DFT results

Formula, Case, Method, Remark, Result
InAlP2 (space group P-4m2) in which C replaces 6.25% of the In atoms (6.8×10²⁰ cm⁻³), "ordered alloy, neutral dopant supercell, cell not relaxed after doping (undoped r2SCAN lattice), m site, no spin-orbit", TASK on r²SCAN geometries, "not checked against measurements; another form is close in energy, and other methods may prefer it", "theoretical Ē_IB,maj − E_VBM of the lowest in-gap impurity band 0.49 eV; theoretical lower edge of the lowest majority-spin in-gap impurity band relative to the VBM 0.39 eV; theoretical majority-spin lowest impurity band in the gap, top above the valence band maximum 0.54 eV; filling fraction of the lowest in-gap impurity band in the majority spin channel 100 %; localisation on the C atom of the lowest majority-spin in-gap impurity band 33 %; carbon-neighbour weight of the lowest majority-spin impurity band in the gap 31 %"
4H-SiC (space group P6₃mc) with 1.56% of the Si atoms replaced by O (7.6×10²⁰ cm⁻³), "ordered neutral dopants, h site next to 4 C, undoped-host r2SCAN lattice, site symmetry Cs, no SOC", LAK on r²SCAN geometries, "not checked against measurements; another form is close in energy, and other methods may prefer it", "theoretical Ē_IB,maj − E_VBM of the lowest in-gap impurity band 0.06 eV; theoretical lower edge of the lowest majority-spin in-gap impurity band relative to the VBM -0.07 eV; theoretical majority-spin lowest impurity band in the gap, top above the valence band maximum 0.16 eV; filling fraction of the lowest in-gap impurity band in the majority spin channel 100 %; localisation on the O atom of the lowest majority-spin in-gap impurity band 14 %; oxygen-neighbour weight of the lowest majority-spin impurity band in the gap 38 %"